Computed values

Crystal & Symmetry & System & Theory & Result & observed \\
\hline
BeBi & No. 51 & - & optB86b-vdW & ρ_calc 8.26 g cm⁻³; energy relative to the most stable decomposition products 219 meV/atom; DOS at the Fermi level 0.28 per eV per atom & - \\
alpha-Ti & P63/mmc & (11-20) surface & r2SCAN meta-GGA & workfunction 3.2 eV & Ti (P63/mmc): work function = 4.3 eV \\